revPBE gives Nb2Ge3C5 in R3m a near-Fermi-level density of states (DOS, window half-width ≈ 0.2 eV) of 0.362 states/eV per atom.
PBE predicts that Ge5C3 in Pm (remark: doubtful: it includes the strain energy of another functional's geometry) has a heat of formation of 0.6 eV per atom.
r2SCAN predicts that MoMnP2 in P-3m1 has a net spin moment of 0.5 μ_B/atom.
PET-MAD-S 1.6 (machine-learned potential) predicts that ZrMoGeSi3 in Amm2 has a heat of formation of -0.3 eV per atom.
PBE predicts that TaIrCo2 in P4/mmm (+2.25% shear strain between [110] and [001]) (remark: without LO-TO splitting) has a maximum zone-center phonon frequency (no LO-TO splitting) of 241 cm^-1.
MACE-MPA-0+D3(BJ) (machine-learned potential) predicts that SiTeO4 in Cmmm has a wavenumber of the lowest-lying optical phonon at the Brillouin zone centre (negative if imaginary) of 34.90 cm^-1.
GFN1-xTB (tight binding) gives fluorite-type CoSi2 (+1.6% biaxial strain in (110), no Poisson relaxation) (remark: without LO-TO splitting) a maximum zone-center phonon frequency (no LO-TO splitting) of 310 cm^-1.
PBEsol gives Fe4Ni in Fmmm (-1% biaxial strain in the (001) plane) a net spin moment of 1.9 μ_B/atom. Experimentally, unstrained Fe0.8Ni0.2 (alloy) has a saturation moment per atom of 2.22 μB.
LDA predicts that Sr2BiTaO6 in Pmm2 (remark: doubtful) has a harmonic average of the effective mass of holes over crystal directions of 1.127 m₀.
GW (G₀W₀@PBE) predicts that Ca3ZnO4 in Pm-3m has a computed minimum direct energy gap of 2.533 eV.
Vashishta (force field) predicts that zinc-blende InP in F-43m (-3% uniaxial strain along [110], other dimensions held) has a wavenumber of the lowest-lying optical phonon at the Brillouin zone centre (negative if imaginary) of 341.7 cm^-1.
PBEsol predicts that NiSnSb2 in R3m has a near-Fermi-level density of states (DOS, window half-width ≈ 0.2 eV) of 0.658 states/eV per atom and a mean carrier speed at the Fermi energy of 5.460 10⁵ m/s.
PET-MAD-S 1.6 (machine-learned potential) predicts that WCrO6 in Pmm2 (remark: doubtful: it relaxed to a cell whose proportions differ from the given one's by over 8%; without LO-TO splitting) has a maximum zone-center phonon frequency (no LO-TO splitting) of 1022 cm^-1.
PET-OMat-S (machine-learned potential) gives PdNi3Ge4 in Pm (remark: without LO-TO splitting) a maximum zone-center phonon frequency (no LO-TO splitting) of 263 cm^-1.
LDA predicts that InHgO in P4/mmm has an elastic modulus C44 of -6.62 GPa.
LDA predicts that AcN in P6_3mc (biaxially strained by -0.75% in the (0001) plane) has a near-Fermi-level density of states (DOS, window half-width ≈ 0.2 eV) of 0.080 states/eV per atom.
LDA (VWN) predicts that LiLaAg2 in P4/mmm (+1.6% axial strain in the [110] direction) has a near-Fermi-level density of states (DOS, window half-width ≈ 0.2 eV) of 0.646 states/eV per atom and a mean carrier speed at the Fermi energy of 5.178 10⁵ m/s.
PET-MAD-S 1.6+D3(BJ) (machine-learned potential) predicts that Sb2SSeTe in R3m (biaxially strained by -2.25% in the (0001) plane) has a cell volume per atom of 27 Å³/atom.
LDA gives In5AlN6 in P31m a computed minimum direct energy gap of 0.360 eV.
r2SCAN gives Pb2SbNbO6 in Pmm2 (remark: doubtful) a harmonic average of the effective mass of holes over crystal directions of 2.671 m₀.
PBEsol gives calcite-type CrBO3 (remark: without LO-TO splitting) a maximum zone-center phonon frequency (no LO-TO splitting) of 1244 cm^-1.
PBE predicts that Y2Mn3Ge5 in Ibam has a net spin moment of 0.1 μ_B/atom.
PBE predicts that cubic perovskite BaZrO3 has a cell length a of 4.236 Å, a theoretical density of 6.042 g cm⁻³ and a mean nearest-neighbour distance of 2.293 Å. Experiment gives it a = 4.193 Å (cubic perovskite) and a density of 6.26 g/cm³ (cubic, theoretical (X-ray) density).
revTPSS predicts that TiPtS4 in P2/m (remark: doubtful: the gap is so narrow that the bands may be inverted) has a harmonic average of the effective mass of holes over crystal directions of 0.413 m₀.